First-principles data

When Fe3PtPd4 [P4/mmm, no. 123] is calculated with MACE-MPA-0 (machine-learned potential), the G_Hill is 74.27 GPa, the VRH Young's modulus is 196.0 GPa, the elastic stiffness coefficient c11 is 297.4 GPa, the elastic stiffness coefficient c12 is 94.17 GPa, the elastic stiffness coefficient c13 is 149.8 GPa and the elastic stiffness coefficient c33 is 248.3 GPa. When GeBiSb3Te7 [P3m1, no. 156] (under uniaxial strain of -2.4% in the [1-100] direction) is calculated with rev-vdW-DF2, the cell volume per atom is 31.7 Å³ per atom. We ran PET-OMAD-S+D3(BJ) (machine-learned potential) on BiSbSe3 [R3m] (remark: without LO-TO splitting) and found that its highest-frequency Γ mode without LO–TO splitting is 200 cm^-1. When GeSi2O6 [C2] (+2.4% uniaxial strain along [100]) is calculated with DFT-PBEsol (remark: doubtful), the m_h* (harmonic average over directions) is 3.033 m0. When RbAu3Se2 [P-3m1, no. 164] is calculated with vdW-DF-cx (remark: doubtful: it relaxed to a cell whose proportions differ from the given one's by over 8%), the G_Hill is 12.96 GPa, the VRH Young's modulus is 33.34 GPa, the elastic stiffness coefficient c11 is 45.14 GPa, the elastic stiffness coefficient c12 is 21.38 GPa and the elastic stiffness coefficient c13 is 19.11 GPa. We ran PBE+D3 on K4HI3 [P4/mmm, no. 123] and found that its cell volume per atom is 40.7 Å³ per atom. We ran SevenNet-l3i5 (machine-learned potential) on TaNb2C3 [Amm2, no. 38] (remark: without LO-TO splitting) and found that its highest-frequency Γ mode without LO–TO splitting is 500 cm^-1. When CdBi2 [P6/mmm, no. 191] is calculated with PET-OMAD-S (machine-learned potential), the elastic stiffness coefficient c11 is 63.45 GPa, the elastic stiffness coefficient c12 is 64.26 GPa, the elastic stiffness coefficient c13 is 21.94 GPa, the elastic stiffness coefficient c33 is 100.3 GPa and the elastic stiffness coefficient c44 is 5.17 GPa.